gaseous N2F2, name: difluorodiazene
functional: CCSD(T)//ωB97X-D3(BJ)
ionisation energy (vertical): 13.88 eV
adiabatic IE: 12.71 eV

rearranged model of F-containing a-Al2O3 with O replaced at an areal density of 2.7 nm⁻² by 2 F per O, removal of one surface atom as AlF3(g), 1.11 nm² cell
functional: RPBE//r2SCAN+rVV10
remark: not checked against measurements; an upper bound; one patch of a glass that a learned potential made
energy cost of removal at the easiest site found, with any ligands abstracted from the surface: 1.50 eV